According to HSE12s, the (110) surface plane of MgAg2Cu (space group No. 225) (film 11.1 angstroms in thickness) (remark: doubtful: it includes the strain energy of another functional's geometry) has a surface formation energy of 0.91 J m⁻².
At the GGA-PBEsol level, Ag5BiTe6 (space group No. 12) shows a frequency of the lowest Γ-point optical mode (negative values denote imaginary frequencies) of 29.29 cm^-1.
At the rVV10 level, a sheet of Hf2SiAsTe2 (space group P-4m2) (2 layers) shows a WF of 4.59 eV.
According to EV93, the (110) surface plane of VMn2Zn (space group No. 123) (film 6.2 angstroms in thickness) (remark: doubtful) has a D(E) averaged from about 0.2 eV below to about 0.2 eV above EF of 0.738 states/eV per atom, a spin polarisation of the electronic states near the Fermi level of -38.28 % and a highest spin moment of any atom of 2.981 μB.